First-principles data

Compound & Case & Theory & Remark & net growth per cycle (GPC) of Co at 200 °C [atoms/nm²] & net growth per cycle (GPC) of Si at 200 °C [atoms/nm²] \\
\hline
thermal atomic layer deposition of CoSi on the Co/Si-terminated (100) surface of CoSi by sequential exposure to Co(tmeda)Cl$_{2}$ and Si$_{2}$H$_{6}$ & doses: 10 Pa for 2 s then 100 Pa for 10 s, with 5 s purges, tmeda: tetramethylethylenediamine & a mean-field microkinetic model on rev-vdW-DF2 (worse than guessing on published processes) & this model missed its lab check; growth from the precursor alone may be false; the precursor already loosens a ligand as it lands; the model has no sink for the precursor's carbon, so any that stays limits growth; some by-products' volatility is assumed; self-limited growth, off the film's composition, with solid C favoured & 8.6 & 17 \\
thermal ALD of CoSi2 on Si-terminated CoSi2(111) from Co(iPr-amd)2, then SiHCl3, then H2 & doses: 10 Pa for 2 s then 100 Pa for 10 s then 100 Pa for 10 s, with 5 s purges, iPr-amd: N,N'-diisopropylacetamidinate & a mean-field microkinetic model on r²SCAN+rVV10//rev-vdW-DF2 (worse than guessing on published processes) & this model missed its lab check; growth from the precursor alone may be false; the precursor already loosens a ligand as it lands; the model has no sink for the precursor's carbon, so any that stays limits growth; the precursor may be bound too weakly, as this method favours another spin; saturation is unsure, as dense layers rebuild the surface; no growth of CoSi2, with solid Si3N4 favoured; that may be false, as this functional puts deposition too far uphill; not yet steady & 0.034 & 0.033 \\